Computed values

| crystal | space group | method | result |
|---|---|---|---|
| Bi1 K1 Li2 S4 | I$\bar{4}$2m | DFT (PBEsol) | elastic modulus C$_{13}$ 17.53 GPa; elastic modulus C$_{33}$ 26.29 GPa; elastic modulus C$_{44}$ 13.31 GPa; VRH Poisson's ratio 0.285; polycrystalline longitudinal sound velocity 3.575 km/s; isotropic aggregate V$_S$ 1.958 km/s |
| Os1 Ti2 | P$\bar{3}$m1 | DFT (PBEsol) | elastic modulus C$_{13}$ 155.8 GPa; elastic modulus C$_{33}$ 277.0 GPa; elastic modulus C$_{44}$ 88.32 GPa; maximum site-projected spin moment 0.814 μ_B; VRH Poisson's ratio 0.332; polycrystalline longitudinal sound velocity 5.354 km/s |
| Al5 As4 P1 | I$\bar{4}$m2 | rev-vdW-DF2 | elastic modulus C$_{13}$ 51.55 GPa; elastic modulus C$_{33}$ 108.2 GPa; elastic modulus C$_{44}$ 53.92 GPa; VRH Poisson's ratio 0.253; Vickers hardness predicted by an empirical model 6.311 GPa; polycrystalline longitudinal sound velocity 6.125 km/s |
| FrRbAg2Te2 | P-3m1 | DFT (PBEsol) | elastic modulus C$_{13}$ 11.19 GPa; elastic modulus C$_{33}$ 30.24 GPa; elastic modulus C$_{44}$ 11.80 GPa; VRH Poisson's ratio 0.264; polycrystalline longitudinal sound velocity 2.775 km/s; isotropic aggregate V$_S$ 1.570 km/s |
| Hf2 In1 Pd1 | P4/mmm | DFT (PBEsol) | elastic modulus C$_{13}$ 110.5 GPa; elastic modulus C$_{33}$ 182.7 GPa; elastic modulus C$_{44}$ 72.66 GPa; free-carrier plasma energy averaged over all directions 4.544 eV; intraband plasma frequency ω$_p$ (E ∥ ab) 4.496 eV; unscreened plasma frequency along c 4.638 eV |
| Ru3 Sb2 Ti2 | R3m | DFT (PBEsol) | elastic modulus C$_{13}$ 129.9 GPa; elastic modulus C$_{33}$ 312.2 GPa; elastic modulus C$_{44}$ 82.79 GPa; VRH Poisson's ratio 0.301; polycrystalline longitudinal sound velocity 5.849 km/s; isotropic aggregate V$_S$ 3.118 km/s |
| P1 Sc2 Sn1 | R$\bar{3}$m | HISS | elastic modulus C$_{13}$ 59.54 GPa; elastic modulus C$_{33}$ 157.7 GPa; elastic modulus C$_{44}$ 51.92 GPa; VRH Poisson's ratio 0.270; polycrystalline longitudinal sound velocity 5.636 km/s; isotropic aggregate V$_S$ 3.165 km/s |
| K1 Rb1 Sb2 Zn2 | P$\bar{3}$m1 | DFT (PBEsol) | elastic modulus C$_{13}$ 8.70 GPa; elastic modulus C$_{33}$ 32.58 GPa; elastic modulus C$_{44}$ 12.65 GPa; VRH Poisson's ratio 0.220; polycrystalline longitudinal sound velocity 3.543 km/s; isotropic aggregate V$_S$ 2.123 km/s |
| Mg1 Te5 Zn4 | I$\bar{4}$m2 | DFT (PBEsol) | elastic modulus C$_{13}$ 37.89 GPa; elastic modulus C$_{33}$ 66.40 GPa; elastic modulus C$_{44}$ 25.42 GPa; VRH Poisson's ratio 0.312; polycrystalline longitudinal sound velocity 3.736 km/s; isotropic aggregate V$_S$ 1.954 km/s |
| Li2CdSiTe4 | I-42m | DFT (LDA) | elastic modulus C$_{13}$ 28.16 GPa; elastic modulus C$_{33}$ 38.79 GPa; elastic modulus C$_{44}$ 10.42 GPa; VRH Poisson's ratio 0.361; polycrystalline longitudinal sound velocity 3.184 km/s; isotropic aggregate V$_S$ 1.485 km/s |
| Ag1 Cu1 Ga1 | P$\bar{6}$m2 | DFT (PBEsol) | elastic modulus C$_{13}$ 71.42 GPa; elastic modulus C$_{33}$ 182.2 GPa; elastic modulus C$_{44}$ 24.34 GPa; VRH Poisson's ratio 0.354; polycrystalline longitudinal sound velocity 4.304 km/s; isotropic aggregate V$_S$ 2.044 km/s |
| HfRh2Cu | P4/mmm | optPBE-vdW | elastic modulus C$_{13}$ 161.1 GPa; elastic modulus C$_{33}$ 262.0 GPa; elastic modulus C$_{44}$ 103.7 GPa; VRH Poisson's ratio 0.311; polycrystalline longitudinal sound velocity 4.885 km/s; isotropic aggregate V$_S$ 2.556 km/s |
| As1 Na1 Sn1 | R3m | DFT (PBEsol) | elastic modulus C$_{13}$ 14.33 GPa; elastic modulus C$_{33}$ 42.75 GPa; elastic modulus C$_{44}$ 10.78 GPa; VRH Poisson's ratio 0.261; polycrystalline longitudinal sound velocity 3.470 km/s; isotropic aggregate V$_S$ 1.974 km/s |
| N1 Si1 Ti2 | R3m | DFT (PBEsol) | elastic modulus C$_{13}$ 124.8 GPa; elastic modulus C$_{33}$ 386.1 GPa; elastic modulus C$_{44}$ 148.7 GPa; free-carrier plasma energy averaged over all directions 4.791 eV; intraband plasma frequency ω$_p$ (E ∥ ab) 5.673 eV; unscreened plasma frequency along c 2.121 eV |
| Cs1 H2 I4 K1 | I422 | vdW-DF-cx | elastic modulus C$_{13}$ 7.57 GPa; elastic modulus C$_{33}$ 13.01 GPa; elastic modulus C$_{44}$ 1.08 GPa; VRH Poisson's ratio 0.374; polycrystalline longitudinal sound velocity 2.036 km/s; isotropic aggregate V$_S$ 0.914 km/s |
| Li1 Na2 O4 P1 | I$\bar{4}$2m | DFT (PBEsol) | elastic modulus C$_{13}$ 48.48 GPa; elastic modulus C$_{33}$ 129.5 GPa; elastic modulus C$_{44}$ 18.64 GPa; VRH Poisson's ratio 0.336; polycrystalline longitudinal sound velocity 5.900 km/s; isotropic aggregate V$_S$ 2.933 km/s |